DFT results

Crystal & Space group & Case & Method & Adhesion work on the Zn(0001) surface (r2SCAN meta-GGA) [J m⁻²] \\
\hline
Ta₇C₃ & P6₃ & partner: Zn(0001), face: (0 0 1) & r2SCAN & 3.25 \\